First-principles data

formula; symmetry; case; theory; remark; change in work function (Φ − Φ_clean) [eV]
Pd (palladium); Fm-3m; indium impurity atom on the (111) facet, unreconstructed vicinal (557), A-type steps, 13.4 Å terraces, In substituting for a mid-terrace surface Pd atom, one per 8.2 Å of step length; PBEsol; converged only to about 0.04 eV; -0.07
Ru (ruthenium metal); P6_3/mmc; silicon impurity atom on the (0001) facet, unreconstructed vicinal (01-19) surface with alternating A and B steps, mean terrace width 10.5 Å, Si adatom attached to the close-packed B step (triangular microfacet), one Si per 8.1 Å of step length; PBEsol; converged only to about 0.04 eV; 0.05
Cu (copper); Fm-3m; atomic hydrogen adsorbed on the (100) surface, stepped (9 -1 1) surface without reconstruction, 11.4 Å terraces, step edges parallel to [011], one H for every 7.6 Å of step, at the terrace center and 4-fold coordinated by terrace Cu; PBEsol; converged only to about 0.04 eV; -0.02
Mo (molybdenum); Im-3m; manganese impurity atom on the (110) facet, unreconstructed vicinal (5 4 -1) surface, steps along [1-11], terrace width 11.5 Å, one Mn per 8.1 Å of step length, Mn substituting for a surface-layer Mo atom in the middle of the terrace; PBEsol; converged only to about 0.04 eV; 0.00